Computed values

hydrogen-passivated germanium (110) surface outside the reaction site, reaction Si2Cl6(g) → Si2Cl5* + Cl* (dissociative adsorption) at two bonded surface atoms (bare Ge and bare Ge), 1.36 nm² cell by rev-vdW-DF2//r2SCAN+rVV10 (remark: not checked against measurements) -> adsorption energy before reaction (negative if bound) -0.42 eV, reaction energy (from the separated reactants to the product) -1.13 eV
hydroxylated (101) face of α-cristobalite (SiO2) bearing 4.9 Q³ silanols per nm², etch step (*O)3SiF + HF(g) → (*O)2SiF2 + *OH (HF breaking the Si-O back bond; biaxially strained by +4%), 1.76 nm² cell by HSE06-D3(BJ)//r2SCAN+rVV10 with a CCSD(T) cluster correction (remark: not checked against measurements) -> adsorption energy before reaction (negative if bound) -0.73 eV, reaction energy (from the separated reactants to the product) -0.23 eV
β-phase Si3N4(0001) with mixed surface termination, 6.0 NH2 plus 6.0 NH per nm², etch step (*N)2(*NH)SiF + HF(g) → (*N)(*NH)SiF2 + *NH (HF breaking the Si-N back bond (to *N)), 1.50 nm² cell by rev-vdW-DF2//r2SCAN+rVV10 (remark: not checked against measurements) -> adsorption energy before reaction (negative if bound) -0.74 eV, reaction energy (from the separated reactants to the product) 0.23 eV, reaction energy (from the separated reactants to the product, at the best site found) -0.11 eV